First-principles data

NbVB (I4/mmm), neutral vacancy on the B sublattice, supercell size: 30 atoms, reference: pure elements | AM05 (remark: doubtful: it includes the strain energy of another functional's geometry) | ΔE$_{f}$: 3.57 eV
6H-ZnS, neutral vacancy on the Zn sublattice (site 2 of 3), zinc-rich, 36 atoms/cell | r²SCAN | ΔE$_{f}$: 4.63 eV
Ti$_{2}$TaNbC$_{2}$ (P3m1), neutral vacancy on the Nb sublattice (site 1 of 2), supercell size: 48 atoms, reference: pure elements | r2SCAN+SOC (remark: doubtful: it includes the strain energy of another functional's geometry) | ΔE$_{f}$: 5.30 eV
Ga$_{5}$AlP$_{3}$As$_{3}$ (P3m1), neutral vacancy on the As sublattice (site 2 of 3), supercell size: 36 atoms, reference: pure elements | MACE-MPA-0 (machine-learned potential) | ΔE$_{f}$: 2.51 eV
Hf4O (R-3), neutral H interstitial, 30-atom cell, O-rich | r2SCAN+D3(BJ)-ATM | ΔE$_{f}$: -0.41 eV
Na$_{2}$AgPO$_{4}$ (I$\bar{4}$2m), neutral Na antisite on the Ag site, supercell size: 32 atoms, reference: pure elements | GGA-PBEsol | ΔE$_{f}$: -2.99 eV
BaBr$_{2}$F$_{8}$ (I$\bar{4}$), neutral vacancy on the F sublattice (site 1 of 4), supercell size: 44 atoms, reference: pure elements | GGA-PBEsol | ΔE$_{f}$: 2.37 eV
Cs$_{2}$K$_{2}$ZnSb$_{2}$ (R$\bar{3}$m), neutral Sb antisite on the Zn site, supercell size: 28 atoms, reference: pure elements | r²SCAN | ΔE$_{f}$: 0.46 eV
TiRu$_{2}$Al (P4/mmm), neutral vacancy on the Ru sublattice, supercell size: 32 atoms, reference: pure elements | PET-MAD-S 1.6 (machine-learned potential) | ΔE$_{f}$: 2.34 eV
AgTl$_{2}$CrCl$_{6}$ (C2/m), neutral Cl self-interstitial, supercell size: 30 atoms, reference: pure elements | r²SCAN | ΔE$_{f}$: 0.99 eV
Pt$_{4}$Pd$_{4}$Bi (I4/mmm), neutral Bi antisite on the Pd site, supercell size: 27 atoms, reference: pure elements | r2SCAN+SOC (remark: doubtful: it includes the strain energy of another functional's geometry) | ΔE$_{f}$: 1.00 eV
Ni$_{3}$AuIn$_{2}$ (P$\bar{6}$m2), neutral vacancy on the In sublattice (9-fold site), supercell size: 36 atoms, reference: pure elements | TM (remark: doubtful: it includes the strain energy of another functional's geometry) | ΔE$_{f}$: 3.42 eV
Mg$_{3}$Ir$_{2}$RhSn$_{3}$ (P$\bar{6}$2m), neutral Rh antisite on the Ir site, supercell size: 27 atoms, reference: pure elements | GGA-PBEsol | ΔE$_{f}$: -0.34 eV
Co7Pd (P-6m2), neutral Co vacancy (site 2 of 3), 24-atom cell, Co-rich | HSE (remark: doubtful: it includes the strain energy of another functional's geometry) | ΔE$_{f}$: 0.43 eV
CuSnSb (P3m1), neutral Sn self-interstitial, supercell size: 27 atoms, reference: pure elements | DFT-LDA (remark: doubtful: it includes the strain energy of another functional's geometry) | ΔE$_{f}$: -0.91 eV
TaNbMoP$_{3}$ (Cm), neutral vacancy on the Mo sublattice, supercell size: 36 atoms, reference: pure elements | GGA-PBEsol | ΔE$_{f}$: 3.37 eV
MgMnHfSe$_{4}$ (Imma), neutral vacancy on the Hf sublattice, supercell size: 28 atoms, reference: pure elements | BEEF-vdW (remark: doubtful: it includes the strain energy of another functional's geometry) | ΔE$_{f}$: 4.82 eV
MgSnFeF$_{6}$ (C2), neutral O in an interstitial position, supercell size: 27 atoms, reference: pure elements | r²SCAN | ΔE$_{f}$: -1.98 eV
La$_{8}$GeTe$_{4}$S$_{3}$ (R$\bar{3}$m), neutral Te self-interstitial, supercell size: 32 atoms, reference: pure elements | rev-vdW-DF2 (remark: doubtful: it includes the strain energy of another functional's geometry) | ΔE$_{f}$: 1.51 eV
Sc$_{5}$BiSe$_{4}$ (Immm), neutral vacancy on the Sc sublattice (site 3 of 3), supercell size: 30 atoms, reference: pure elements | GGA-PBEsol | ΔE$_{f}$: 0.87 eV
Ta$_{2}$Nb$_{2}$VN$_{5}$ (P$\bar{6}$m2), neutral vacancy on the Nb sublattice, supercell size: 40 atoms, reference: pure elements | SOGGA (remark: doubtful: it includes the strain energy of another functional's geometry) | ΔE$_{f}$: 4.42 eV
HfZrSe$_{3}$Te (Pm), neutral Hf self-interstitial, supercell size: 24 atoms, reference: pure elements | HSE06+D3(BJ) (remark: doubtful: it includes the strain energy of another functional's geometry) | ΔE$_{f}$: -1.14 eV
SrPdAuGa$_{2}$ (Cmme), neutral Pd antisite on the Ga site (4-fold site), supercell size: 30 atoms, reference: pure elements | MACE-MPA-0 (machine-learned potential) | ΔE$_{f}$: 0.08 eV
Ba$_{5}$GaSi$_{2}$ (I4/mcm), neutral Si self-interstitial, supercell size: 32 atoms, reference: pure elements | HSE (remark: doubtful: it includes the strain energy of another functional's geometry) | ΔE$_{f}$: 0.23 eV
In$_{6}$AlAs$_{5}$Sb$_{2}$ (P1), neutral Cu in an interstitial position, supercell size: 28 atoms, reference: pure elements | PBEsol+D3 (remark: doubtful: it includes the strain energy of another functional's geometry) | ΔE$_{f}$: 1.79 eV
CdZn$_{2}$S$_{3}$ (R3m), neutral vacancy on the Zn sublattice (site 1 of 2), supercell size: 24 atoms, reference: pure elements | r2SCAN+D3(BJ)-ATM | ΔE$_{f}$: 4.54 eV
Hg3ZnSe4 (I-42m), neutral Hg vacancy (site 2 of 2), 32-atom cell, from the pure elements | r2SCAN+SOC (remark: doubtful: it includes the strain energy of another functional's geometry) | ΔE$_{f}$: 2.21 eV
W2Mo3S5Se5 (Cm), neutral Se vacancy (site 5 of 5), 30-atom cell, from the pure elements | optB88-vdW (remark: doubtful: it includes the strain energy of another functional's geometry) | ΔE$_{f}$: 2.40 eV
Nb$_{4}$NiInC$_{2}$ (P$\bar{6}$m2), neutral O in an interstitial position, supercell size: 32 atoms, reference: pure elements | HSE (remark: doubtful: it includes the strain energy of another functional's geometry) | ΔE$_{f}$: -0.94 eV
VGe2 (I4/mmm), neutral O interstitial, 27-atom cell, V-rich | r2SCAN+D3(BJ) | ΔE$_{f}$: 2.05 eV
MgFe$_{3}$C (Pm$\bar{3}$m), neutral vacancy on the Mg sublattice, supercell size: 35 atoms, reference: pure elements | MACE-MPA-0 (machine-learned potential) | ΔE$_{f}$: 2.05 eV
Ge$_{8}$S$_{3}$Se$_{4}$Te (Pm), neutral vacancy on the Ge sublattice (site 4 of 8), supercell size: 32 atoms, reference: pure elements | PET-OMAD-S (machine-learned potential) (remark: doubtful: it includes the strain energy of another functional's geometry) | ΔE$_{f}$: 1.02 eV